First-principles data

At the DFT (r2SCAN) level, polar orthorhombic (Pca21) HfO2 with V on 6.25% of the cation sites and N on 3.12% of the anion sites (stress-free, one quasi-random Hf30V2O62N2 cell, single domain, axis 1 the long one and 3 along the polarization as counted from fluorite) (remark: not checked against measurements) shows a stiffness tensor element c44 of 89 GPa, a stiffness tensor element c55 of 75 GPa and a stiffness tensor element c66 of 121 GPa.